Computed values

MgHfNiZn intermetallic [F-43m] (in the MgHfPtZn lattice) was studied in revTPSS, where its magnetic moment per atom equals 0.00 μB/atom.

Within PET-OMat-S (machine-learned potential), Sb6GaP3As4 [R3m] (on the lattice of In6GaP3As4) (remark: without LO-TO splitting) is found to have an ω_max(Γ) of 218 cm⁻¹.